First-principles data

formula	case	theory	remark	log10 of the rate of crossing the barrier in s⁻¹ (from the gas at 1 Torr, per free site, 400 °C)	log10 of the rate of crossing the barrier in s⁻¹ (from the gas at 1 Torr, per free site, 600 °C)	log10 of the rate of crossing the barrier in s⁻¹ (from the gas at 1 Torr, per free site, 800 °C)	log10 of the rate of crossing the barrier in s⁻¹ (from the gas at 1 Torr, per free site, 1000 °C)
Si(111) surface with H termination	reaction PH3(g) + H* → PH2* + H2(g) (exchange with a surface group; the two bonds swap partners) at a surface Si atom, 1.15 nm² cell	transition-state theory on r2SCAN+rVV10	not checked against measurements	-11.5	-8.1	-5.9	-4.4